First-principles data

r2SCAN + dilute-defect thermodynamics gives trigonal Pd2Al3 (P-3m1, No. 164) (0.2 at.% Al-rich) (remark: this method missed its lab check on diffusion in compounds) a c-axis effective activation energy for diffusion mediated by Al vacancies at 300 °C, E_f + Em of 3.39 eV and an effective activation energy of Al interstitial diffusion along the c axis at 300 °C (formation + migration) of 0.96 eV. r2SCAN+rVV10 with spin–orbit coupling predicts that Re on W's site in free-standing monolayer WSe2 (2H) under 4% biaxial tension (remark: depends on the cell's size; such values missed their lab check) has a charge-state transition level (0/+1) referenced to the VBM of 0.47 eV, a charge-state transition level (0/+1) under the CBM of 0.50 eV, a (+1/0) charge transition level relative to the vacuum level of -4.79 eV, a charge-state transition level (-1/0) referenced to the VBM of 1.18 eV, a charge-state transition level (-1/0) under the CBM of -0.21 eV and a (0/-1) charge transition level relative to the vacuum level of -4.08 eV. HISS predicts that chlorine incorporated in place of oxygen in an amorphous oxide of In, Ga and Zn in the atomic ratio 2:3:1 (nearest neighbors of the original O atom: Ga (1.86 Å), Zn (2.05 Å), In (2.10 Å), In (2.30 Å)) (remark: a learned potential made the glass; not checked against measurements; one site in one model) has a V_O filling energy per ½Cl2 (charge 0 vacant, +1 occupied, εF at the CBM, negative if energy is released) of -0.90 eV and a V_O filling energy per ½Cl2 (charge +2 vacant, +1 occupied, εF at the CBM, negative if energy is released) of -0.82 eV. HSE gives the diamond-structure Si asymmetric tilt GB (Σ = 3, GB planes (55-1) and (117), tilt axis [1-10]) (remark: not checked against measurements; may depend on the cell's size) a grain boundary energy of 0.543 J m⁻². r²SCAN predicts that an O atom (bonded to 1 Ga and 2 Zn; 3.14 Å from the defect) at interstitial H (charge +1; as a hydroxyl; nearest metals Ga at 2.4 Å, Zn at 2.5 Å, Zn at 2.5 Å, Zn at 2.6 Å and Zn at 2.8 Å) in amorphous Ga-Zn oxide (Ga:Zn = 1:2) (remark: not checked against measurements; a learned potential made the glass; includes a lasting rearrangement of the glass; without the cell's charged background, about 0.2 eV higher per unit of positive charge; with the core hole its sign may differ) has an initial-state O 1s core-level shift (CLS) from the mean O binding energy in the defect-free film of 0.05 eV and a change in the atom's initial-state O 1s binding energy on introducing the defect of 0.12 eV. HSE06-D3//r2SCAN+rVV10 gives Hf(NEtMe)4 adsorbed on dried amorphous SiO2, with strained, exposed Si and 1.4 free OH per nm² (coverage 0.69 per nm², intact) (remark: the same calculation in r2SCAN+rVV10 missed its lab check; one small patch, and a learned potential made the glass; the surface is metastable, as it has a lower form; at best metastable, as a reacted form is lower in r2SCAN+rVV10) an energy of adsorption, negative when adsorption is favorable of -1.93 eV. PBEsol on HSE06 geometries gives antisite N on the Ga sublattice in wurtzite GaN (charge +3, spin 1/2, about Cs symmetry, nucleus: Ga with 4 N at 1.94 to 1.96 Å, 4.73 Å from the atom with the most spin, mean of 2 alike) a net spin within the atom's Voronoi cell of 0.004 electrons. rev-vdW-DF2 gives adsorbed HI on NiAl(110) (mixed Al/Ni termination, I precoverage 4.3 nm⁻²) (0.94 nm² surface supercell) an I–H bond length in the adsorbate of 1.64 Å. PBEsol on r2SCAN+rVV10 geometries predicts that Ta-doped rutile TiO2 (4 Ta on Ti sites and 1 Ti vacancy per 16 formula units) (space group F222, lowest-energy configuration sampled, fully relaxed at zero pressure, a ≤ b in the parent rutile frame) (remark: not checked against measurements; the rutile cell can't hold a distortion that may lower it) has an average Born effective charge of Ti along the a axis of 5.93 e, a mean titanium dynamical effective charge along the b axis of 5.93 e, a site-averaged BEC of Ti along c of 7.32 e, an average Born effective charge of Ta along the a axis of 7.66 e, a mean tantalum dynamical effective charge along the b axis of 7.66 e and a site-averaged BEC of Ta along c of 7.61 e. ωB97M-V//PBE0-D3(BJ) predicts that the gas-phase reaction Hf(nPr)(OMe)3 → Hf(OMe)3 + nPr (remark: not checked against measurements) has a bond dissociation enthalpy (BDE) at 298 K of 304.5 kJ mol⁻¹, a ΔGr at 298 K and 1 bar of 240 kJ mol⁻¹, a ΔGr at 500 K and 1 bar of 194 kJ mol⁻¹ and a ΔGr at 700 K and 1 bar of 147 kJ mol⁻¹. HISS gives an interstitial H2 molecule in amorphous In-Ga-Zn oxide (In:Ga:Zn = 1:2:1) (mean over sites beside voids, Fermi level at the conduction band minimum, against H2 gas) (remark: a learned potential made the glass; not checked against measurements) an energy to form the defect with net charge 0 and H2 intact of 0.15 eV. ωB97M-V/SMD//B3LYP-D4 with no outer waters and a literature proton hydration energy predicts that the aqueous equilibrium [FeF3(H2O)2]⁻ ⇌ [FeF3(OH)]²⁻ + H2O + H⁺ (remark: this method missed its lab check; the method's mean absolute error on like measurements is 4.1 log units) has a −log Ka at 25 °C of 12.8 and a standard reaction Gibbs energy at 25 °C of 73.0 kJ mol⁻¹. rev-vdW-DF2 gives the reaction HCO* → CO* + H* on Si-terminated C49-TiSi2(021) (axes a < c < b) a stretched C-H bond length in the TS geometry (bond breaking) of 1.61 Å, a ν_imag of the transition state (magnitude, slab frozen) of 918 1/cm, a q_ads(TS), net Bader charge of -2.06 e and a ZPE difference between transition state and initial state of -0.17 eV. HSE06 ΔSCF gives a Hf atom (bonded to 6 O at 2.11 to 2.34 Å; 2.0 Å from the defect's centre; 4.0 Å into the orthorhombic Hf0.5Zr0.5O2 from the interface) at an O vacancy (charge 0; 3.0 Å into the orthorhombic Hf0.5Zr0.5O2 from the interface) in a stack of Hf0.5Zr0.5O2 (orthorhombic, (100) orientation) on SiO2 (amorphous) (remark: atoms' shifts narrowly missed their lab check; one small model of the interface; the alloy is an ordered stand-in; the frozen core made Hf's shifts 21% too large in test molecules) a core-level Hf 4f binding-energy shift (relative to the mean line inside the orthorhombic Hf0.5Zr0.5O2 without the defect) of -0.77 eV. ωB97M(2)//PBE0-D3(BJ) gives the gas-phase reaction Si(nBu)Cl3 → SiHCl3 + C4H8 (C4H8: 1-butene) (remark: not checked against measurements) an enthalpy of reaction at 298 K of 142.3 kJ mol⁻¹. PBE0-D3(BJ)/SMD//B3LYP-D4 gives the oxidation of the Si-Si bond in the silicon cluster model SiH2(SiH3)-SiH3 by HOCl in aqueous solution (3 extra explicit waters, c(etchant) = 1 mol/L, oxidation in one step) (remark: this method missed its lab check) a free energy of the pre-reaction complex with respect to the isolated reactants at 25 °C of 29.4 kJ mol⁻¹, a Gibbs energy of the transition state relative to the separated reactants (2 Si-O bonds form, Si-Si breaks, O-Cl breaks and 2 H transfers, 25 °C) of 96.9 kJ/mol and a G_rel of the product complex (25 °C, reference: infinitely separated reactants) of -378.6 kJ mol⁻¹. ωB97X-D3(BJ) gives gaseous SnEt2Cl2⁻ (doublet, anion of: dichlorodiethyltin) a Hirshfeld charge q(Sn) of 0.30 e, a Hirshfeld group charge per CH2CH3 unit of -0.22 e, a Hirshfeld atomic charge of each Cl of -0.43 e, a Hirshfeld spin on Sn of 0.58, a Hirshfeld spin population on each ethyl ligand of 0.08 and a Hirshfeld spin density on each chlorine atom of 0.13. RPBE//rev-vdW-DF2 predicts that the reaction of adsorbed HCl with adsorbed O to give adsorbed OH and adsorbed Cl on the Si-terminated (112) surface of tetragonal MoSi2 (remark: not checked against measurements) has a ΔE_rxn (species adsorbed separately) of -1.89 eV. r2SCAN+rVV10 gives the reaction P2(g) → P2* (adsorption of a growth species) on H-terminated InP(001)-(2×2) (one H on each dimer, 1.39 nm² cell) a change in the cell's outward dipole (with the molecule adsorbed, from the slab before adsorption) of -0.10 e Å. HSE gives interstitial O in the stack Ru(0001)/amorphous SiO2/Ru(0001), with 1.1 additional O/nm² (9.4 Å off the electrode's outermost plane at interface 1, located in a-SiO2, 10.5×10¹³ per cm²) (remark: one site in one model; a lone defect's would differ; includes a false magnetism of the electrode; far spins add noise; only one void was searched; not checked against measurements) an E_f(EF,electrode) relative to molecular O2 of 1.27 eV. HSE06 on r2SCAN geometries gives an O atom (bonded to 2 In and 1 Ga; to 3 In without the defect; 2.41 Å from the defect) at an O vacancy holding two H (charge 0; as two H on metals; the missing O was bonded to 4 In; nearest metals In at 2.1 Å, In at 2.2 Å, In at 2.6 Å, In at 2.6 Å and In at 3.5 Å) in In-Ga-O in the amorphous phase (In:Ga at. ratio 2:1) (remark: such values missed their lab check; a learned potential made the glass) a NQCC C_Q for ¹⁷O of 6.79 MHz. LDA on r2SCAN geometries gives the two-layer Shockley-type stacking fault with the Zhdanov sequence (6,2) on (0001) in hexagonal SiC (P6_3mc, No. 186) (polytype 4H, Zhdanov numbers along the outward normal of the Si face, compressed by 3% along the plane normal, with the work term for that constant stress) an electron potential-energy step across the fault, towards the cation face of -0.349 eV. r2SCAN+rVV10 gives polar orthorhombic Hf0.5Zr0.5O2 (space group Pca2_1) with 3.12% of the cations replaced by Ta and 1.56% of the anions replaced by N (0 GPa, Zr16Hf15TaO63N quasirandom supercell, single configuration) (remark: not checked against measurements) a unit-cell edge length a of 5.249 Å, a lattice constant b of 5.036 Å and a c of 5.062 Å. r2SCAN+rVV10 gives the reaction Hf(CH3)3* + F* + CH4(g) → Hf(CH3)4* + HF(g) at a top Hf atom (originally bonded to 6 F) on HfF4(100) facet (surface unit cell of 1.52 nm²) (remark: not checked against measurements) a ΔE of ligand uptake of 3.05 eV.